Calculated properties

formula, system, functional, remark, result
amorphous phase of La2O3, "reaction La-O + NH3 → La-NH2 + H-O of one molecule with one La-O bond, at one 3.6 Å bond picked for a low transition state and for a low product, with the attacked La bonded to 6 O, and the leaving O to 4 La at angles of 75°, 89°, 133° and 148° to the bond", r2SCAN+rVV10, this method missed its lab check on reaction energies; a learned potential made the glass; other bonds change too; the search is unsure in glasses with a metal; the molecule falls apart with no barrier; the attacked bond doesn't fully break; counted from a lower form of the glass, "energy of reaction from the separated gas molecule and glass, negative when energetically favored -0.95 eV"
iodine loss from adsorbed CH3I (CH3I* → CH3* + I*) on the Ni/Si-terminated NiSi(010) slab with bulk axes b < a < c, -, rev-vdW-DF2, not checked against measurements, reaction energy at infinite separation of the adsorbed species -1.80 eV
dissociation of adsorbed SiClF into adsorbed SiF and Cl on the Co/Si-terminated CoSi2(110) surface, -, r2SCAN+rVV10//rev-vdW-DF2, not checked against measurements, reaction energy at infinite separation of the adsorbed species -0.60 eV
dissociation of adsorbed CH3CHCH2 into adsorbed CH2CHCH2 and H on Pt(111), -, optB88-vdW//rev-vdW-DF2, not checked against measurements, reaction energy at infinite separation of the adsorbed species -0.04 eV
formation of C* and O* from CO* on Ir(211) already covered by 9.1 CO per nm², A = 1.09 nm², r2SCAN+rVV10//rev-vdW-DF2, not checked against measurements, reaction energy at infinite separation of the adsorbed species 1.61 eV
amorphous phase of InGaZnO4, "reaction Zn-O + H2S → Zn-SH + H-O of one molecule with one Zn-O bond, at one 1.97 Å bond picked for a low transition state and for a low product, with the attacked Zn bonded to 4 O, and the leaving O to 2 Zn and 2 In at angles of 84°, 113° and 166° to the bond", r2SCAN+rVV10, this method missed its lab check on reaction energies; a learned potential made the glass; other bonds change too; the search is unsure in glasses with a metal; the attacked bond doesn't fully break, "energy of reaction from the separated gas molecule and glass, negative when energetically favored -0.32 eV"
the reaction Hf(N(CH3)2)2Cp(NH)* → Hf(HN(CH3)2)(N(CH3)2)CpN* on Hf/N-terminated HfN(100), -, optB88-vdW//rev-vdW-DF2, this method puts whole depositions too far uphill, reaction energy at infinite separation of the adsorbed species 1.03 eV
the reaction Al(N(CH3)2)2Cl* → Al(N(CH3)2)2* + Cl* on Al/Cu-terminated θ-CuAl2(101), -, optB88-vdW//rev-vdW-DF2, this method puts whole depositions too far uphill, reaction energy at infinite separation of the adsorbed species 0.60 eV
reaction Rh(acac)* + O* → Rh* + CH3C(O)2CHC(CH3)O* on Rh(100), acac: acetylacetonate, rev-vdW-DF2, this method puts whole depositions too far uphill, reaction energy at infinite separation of the adsorbed species 0.66 eV
the reaction SiH3SiH2* → SiH3* + SiH2* on Si-terminated Mo3Si(110) precovered with 5.9 O per nm², 1.35 nm² cell, r2SCAN+rVV10//rev-vdW-DF2, "not checked against measurements; the layer rearranges into a higher form than its reference, and a lower one may exist; an adsorbate has partly split", reaction energy at infinite separation of the adsorbed species -0.41 eV
otherwise hydrogen-terminated Si(110) surface, "reaction GeCl3* + H* → GeCl2* + HCl(g) (elimination from an adsorbed fragment; the group's Cl leaves with the other site's H) at two bonded surface atoms (Si-GeCl3 and Si-H), simulation cell of area 1.25 nm²", HSE06-D3(BJ)//r2SCAN+rVV10, not checked against measurements, "energy of reaction including desorption of the gaseous product 2.20 eV; reaction energy to the adsorbed products, before desorption 2.01 eV; energy required to desorb the gaseous product 0.18 eV"
bare β-Si3N4(0001) slab, "etch step CHF3(g) → CHF (on 1 N) + 2 F (each on 1 Si), with the surface's Si-N parted, and Si-N and Si-N formed (CHF3 breaking its C-F bond), in-plane cell area of 1.50 nm²", HSE06-D3(BJ)//r2SCAN+rVV10, "not checked against measurements; the surface is metastable, as it has a lower form", ΔE (separated reactants → product) -5.42 eV
amorphous SiO2 with 4.1 F per nm², "etch step (*O)SiF3 + HF(g) + NH3(g) → *OH + NH3(g) + SiF4(g) (HF breaking the last Si-O back bond, with NH3 as the proton's relay; once the site has reacted with 2 HF), at the Si that starts bonded to F at 1.56, F at 1.57, F at 1.57 and O at 1.60 Å, whose 1.60 Å bond breaks, 1.45 nm² cell", HSE06-D3(BJ)//r2SCAN+rVV10 with a ωB97M-V cluster correction, "not checked against measurements; one patch of a glass that a learned potential made; one site of one small amorphous model; the surface is metastable, as it has a lower form", ΔE (separated reactants → separated products) 0.00 eV; energy change on forming the adsorbed products from the separated reactants -0.72 eV; ΔE_des for removal of both gas-phase products 0.73 eV
Hf(CH3O)(CH3)* dissociation into Hf(CH3)* + CH3O* on the silicon-terminated (210) surface of HfSi (b < c < a setting), -, rev-vdW-DF2, this method puts whole depositions too far uphill, reaction energy at infinite separation of the adsorbed species 1.01 eV
CH3OH* + O* → CH3O* + OH* on Ru(10-15) predosed to 8.9 O per nm², A = 1.35 nm², r2SCAN+rVV10//rev-vdW-DF2, "not checked against measurements; the layer rearranges into a higher form than its reference, and a lower one may exist; the search may have missed a lower arrangement of the layer", reaction energy at infinite separation of the adsorbed species -0.33 eV
dissociation of adsorbed cyclo[CH2CH2CHCHCHCHCHCH] into adsorbed cyclo[CH2CHCHCHCHCHCHCH] and adsorbed H on the Al/Cu-terminated η2-CuAl(001) slab (axis convention b < c < a), -, r2SCAN+rVV10//rev-vdW-DF2, not checked against measurements, reaction energy at infinite separation of the adsorbed species 0.48 eV